Simulation summary

In the lab, PbS (Fm-3m) shows an electron affinity of 4.6 eV (300 K). With DFT-HSE06, we obtain for the (001) surface plane of galena (PbS) [Fm-3m] (slab thickness = 14.8 Å) an electron affinity of 3.4 eV.
With DFT-PBEsol, we obtain for the (11-20) rhombohedral ordered Ga0.6Al0.4As surface [R3m] (slab thickness = 4.0 Å) an ionization energy of 5.4 eV.
With DFT-PBEsol, we obtain for bcc Ta a density of states within about 0.4 eV of the Fermi level of 1.269 states/eV per atom.
Calculations on Pb substituting for Tl in TlPF6 [R-3m] (1 in 4) with revPBE yield a net spin moment of the cell of 0.999 μB and a largest spin moment on one atom of 0.281 μB.
Calculations on monoclinic Al5GaPAs2Sb3 [Pm] with DFT (LDA) yield a volume of 25 Å³/atom.
Calculations on Zn at the Al position (Zn_Al) (next to 6 Al, 2 Cu and 4 Ni) in monoclinic NiCuAl2 [P2/m] (site fraction 1/16) with DFT-r2SCAN (remark: doubtful: it includes the strain energy of another functional's geometry) yield a substitution energy of 0.4 eV.
With rev-vdW-DF2, we obtain for the (0001) hexagonal LiHg3 surface [P6_3/mmc] (slab thickness = 7.1 Å) a work function of 4.3 eV.
Calculations on a neutral Rb monovacancy (V_Rb) in hexagonal RbNiCl3 [P6_3/mmc] (30-atom supercell, elemental reference states) with DFT-r2SCAN yield a formation energy of 5.1 eV.